We ran r2SCAN meta-GGA on ScNbS2 (space group P63/mmc) and found that its G is 85 GPa and its modulus of elasticity in tension is 212 GPa.

When HoPt2Ge2 (space group P4/nmm) is calculated with DFT (PBE), the G is 18.3 GPa and the modulus of elasticity in tension is 52 GPa.

When EuGe2 (space group P-3m1) is calculated with r2SCAN meta-GGA, the G is 27 GPa and the modulus of elasticity in tension is 70 GPa.

When UMoB4 (space group Cmmm) is calculated with r2SCAN meta-GGA, the G is 199 GPa and the modulus of elasticity in tension is 463 GPa.